crystal & system & method & remark & result \\
\hline
4H-SiC(11-20) surface covered with nitrided SiO2 & O atom (bonded to 2 Si at 1.64 Å with an angle of 123°; 5.8 Å from the defect's centre; 3.8 Å into the amorphous SiO2 from the other interface) at interstitial H (charge +1; 3.1 Å into the amorphous SiO2 from the interface) in a stack & PBEsol ΔSCF on HSE06 geometries & atoms' shifts narrowly missed their lab check; one small model of the interface & ΔEB(O 1s) relative to the same atom in the defect-free system 0.43 eV; O 1s binding-energy shift excluding final-state screening, vs. the same atom with no defect 0.43 eV; final-state contribution to the O 1s core-level shift relative to the same atom without the defect 0.00 eV \\
amorphous In-Ga-Zn oxide (In:Ga:Zn = 2:1:2) & O atom (neighbours Ga at 1.84 Å (which has 4 O), Zn at 2.02 Å (5 O), Zn at 2.04 Å (4 O); 2.44 Å from the defect) at interstitial H (charge -1; as H on metal; nearest metals Zn at 1.7 Å, Ga at 2.0 Å, Zn at 2.0 Å, Ga at 3.1 Å and Zn at 3.2 Å) & HSE06 ΔSCF on r2SCAN geometries & not checked against measurements; a learned potential made the glass; usually not the lowest form at this charge; without the cell's charged background, about 0.2 eV higher per unit of positive charge & O 1s binding energy relative to the average for oxygen in the defect-free film -0.69 eV \\